First-principles data

Compound; Space group; Case; Functional; Computed E_g (direct) [eV]
NaInHfF6 (sodium indium hafnium fluoride); P312; under biaxial strain of +3% in the (10-10) plane, other dimensions fixed; AK13; 6.444
Cu2Cs4PSb; Amm2; -; DSH; 2.224